We ran HSE06 ΔSCF on r2SCAN geometries on a Ga atom (neighbours O at 1.81, 1.82, 1.84 and 1.86 Å; nearest metal In at 3.10 Å) in amorphous InGaZnO4 of low density (5.24 g/cm³) (defect-free, quenched sample 8) (remark: not checked against measurements; a learned potential made the glass) and found that its core-level Ga 2p binding-energy shift (relative to its element's mean in the defect-free film) is -0.16 eV.

We ran rev-vdW-DF2 on SiH2Cl on the Si-terminated (10-12) surface of NbSi2 and found that its net Bader charge on the adsorbate is -0.55 e, its work function change on adsorption (one adsorbate per 1.53 nm²) is 0.09 eV and its highest harmonic wavenumber of the adsorbate is 1469 cm-1.

We ran r2SCAN on r2SCAN+rVV10 geometries on an O atom (in a molecule with no bond to the surface; bonded to H and S; donating an H bond to O) of intact adsorbed MeSO3H on amorphous SiO2 with 4.1 Si-CH3 per nm² (coverage 0.69 per nm²) (remark: one small patch, and a learned potential made the glass) and found that its Bader charge of O (ground state) is -1.31 e, its Bader charge of O (with the core hole, counting its charge) is -0.96 e and its adsorbate's gain of Bader electrons with the core hole (which overstates the charge transfer) is 0.10.

We ran HSE06 (partly with r2SCAN force constants) + T-matrix and Boltzmann transport on Co at the Si position in 4H-SiC (4H, Si(h) site, charge state -2, 3 unpaired electrons, free-carrier scattering neglected, defect concentration 1×10²⁰ cm⁻³) (remark: the same calculation in r2SCAN missed its lab check on dopants that give free carriers; the defect's scattering is probably a little low; leaves out scattering by the defect's spin or reorientation; from a small supercell, whose images affect the defect strongly) and found that its mean phonon-defect scattering rate from the force-constant change alone (2 THz) is 0.069 ns⁻¹, its mean phonon-defect scattering rate from the force-constant change alone (3 THz) is 0.36 ns⁻¹, its mean phonon-defect scattering rate from the force-constant change alone (4 THz) is 1.2 ns⁻¹, its mean phonon-defect scattering rate from the force-constant change alone (6 THz) is 11 ns⁻¹, its mean phonon-defect scattering rate from the force-constant change alone (8 THz) is 100 ns⁻¹ and its mean phonon-defect scattering rate from the force-constant change alone (12 THz) is 74 ns⁻¹.

We ran r2SCAN on r2SCAN+rVV10 geometries on a surface Mg atom (bonded to 5 O; 2.2 Å below the adsorbate-free surface's top heavy atom) beside intact adsorbed SiCl4 on clean MgO(100) (coverage 0.71 × 10¹⁴ cm⁻²) (remark: a bond of the surface opens) and found that its Bader charge of Mg (ground state) is 1.66 e and its Bader charge of Mg (with the core hole, counting its charge) is 2.26 e.

We ran LDA on wurtzite Al0.67Sc0.33N alloyed with Zn and Ti at 2.08% and 2.08% of the cation sites, respectively (fully relaxed, single Al30Sc16TiZnN48 SQS) (remark: the same calculation in r2SCAN+rVV10 missed its lab check) and found that its optical permittivity perpendicular to c is 5.50 and its optical permittivity along c is 5.86.

When the elementary step Hf(NH3)* + * → Hf* + NH3* on HfN(100) (Hf/N termination) is calculated with RPBE//rev-vdW-DF2 (remark: the program warned about an electronic state), the activation barrier from the adsorbed reactant is 0.80 eV.

We ran B2GP-PLYP-D3(BJ)//ωB97X-D3(BJ) on the electron-attachment-induced fragmentation of vapor-phase SiClI3 into SiClI2⁻ and neutral I (remark: not checked against measurements) and found that its thermochemical threshold energy at 0 K is -0.20 eV.

We ran PBE0-D3(BJ) on the gas-phase reaction Sn(OiPr)4 + NH3 → Sn(NH2)(OiPr)3 + iPrOH (remark: not checked against measurements) and found that its reaction enthalpy at 298 K is 29.1 kJ/mol and its reaction entropy at 298 K and 1 bar is 72 J/(mol K).

When the CH2C(C)O/Mo(110) adsorption system is calculated with rev-vdW-DF2 (remark: this method missed its lab check), the formation energy (against CH4(g), H2O(g) and H2(g)) is 2.11 eV.

We ran one-shot HSE06 on r2SCAN+rVV10 orbitals and geometries on a free-standing (001) film of 6 cation layers cut from polar orthorhombic (Pca21) HfO2 (polar axis c, 1×2 cell, with 2 × (OH⁻ added on the positive face and H⁺ added on the negative face), doped with 1 Nb for Hf and 1 N for O per 52 Å² cell, dopants in the outermost cation layer at the polarization's negative face) (remark: not checked against measurements; sensitive to the arrangement of H; the k-mesh can miss a band edge) and found that its ionisation energy (polarization's positive face) is 7.53 eV, its ionisation energy (polarization's negative face) is 7.75 eV, its electron affinity (polarization's positive face) is 2.33 eV, its electron affinity (polarization's negative face) is 2.55 eV and its calculated band gap (counting any surface states) is 5.20 eV.

We ran ωB97M-V//ωB97X-D3(BJ) on gaseous CuHF (name: fluorohydridocopper) and found that its Cu 3d share of the extra electron's orbital in the relaxed anion is 60 %, its Cu 4s share of the extra electron's orbital in the relaxed anion is 30 %, its H 1s share of the extra electron's orbital in the relaxed anion is 6 % and its root-mean-square radius of the extra electron's orbital in the relaxed anion is 1.2 Å.

When GeCl4 on H-precovered Ru(0001) at one monolayer, H in fcc hollows (associative (non-dissociative) adsorption at 0.99 nm⁻²) is calculated with r2SCAN+rVV10, the shortest nonbonded distance from adsorbate Cl to surface Ru is 3.90 Å and the largest change in Ge-Cl bond length on adsorption is 0.002 Å.

When a monolayer of NbOBr2 isostructural with NbOI2 (at +4% strain along the metal-oxygen chain axis with the other axis held, relaxed from a polar start) is calculated with r2SCAN+rVV10 (remark: not checked against measurements), the lattice constant along the metal-oxygen chain axis is 4.024 Å, the lattice constant along the halogen-bridged axis is 6.999 Å, the thickness between its outer atomic planes is 4.18 Å, the metal dimerization (long minus short metal-metal distance across the halogen bridges) is 0.990 Å, the in-plane 2D polarization is 226 pC/m and the effective charge of a metal atom over its polar displacement is 8.4 e.

We ran HSE06 on an adatom of Mo on free-standing monolayer 2H-WS2 (remark: the carrier is lower when delocalised; the same atoms are lower as another defect; such values missed their lab check) and found that its transition level above valence band (0/-1) is 2.72 eV, its transition level below conduction band (0/-1) is -0.35 eV and its transition level relative to the vacuum level (0/-1) is -3.40 eV.

We ran optB88-vdW//rev-vdW-DF2 on the dissociation step *CH3C(C)C → *CH3CC + *C on the (111) facet of Rh (remark: the same calculation in rev-vdW-DF2 missed its lab check) and found that its activation barrier from the adsorbed reactant is 1.07 eV.